Crystal  Symmetry  Functional  Result
AgNi$_4$Zr  F$\bar{4}$3m  DFT-r2SCAN  Fermi-level DOS projected onto Zr 4d orbitals (per eV per Zr atom) 0.26; Fermi-level DOS projected onto Ni 3d orbitals (per eV per Ni atom) 0.75; Fermi-level DOS projected onto Ag 4d orbitals (per eV per Ag atom) 0.029
CoTa$_4$As  I422  DFT-r2SCAN  tantalum electric field gradient (V$_{zz}$) 20.7 ×10²¹ V/m²; η$_Q$(Ta) 0.97; unsigned quadrupole coupling constant (QCC) of Ta 1583 MHz; Ta NQR frequency ν$_{NQR}$ (highest line) 305 MHz; cobalt electric field gradient (V$_{zz}$) 7.49 ×10²¹ V/m²; η$_Q$(Co) 0.01